At the r2SCAN meta-GGA level, Pb3Zr3In2N2 (P-4m2) (remark: doubtful: it includes the strain energy of another functional's geometry) shows a formation energy per atom of -0.35 eV atom⁻¹.
According to GGA-PBE, Pr3Ni20Ge6 (Fm-3m) has a formation energy per atom of -0.25 eV atom⁻¹.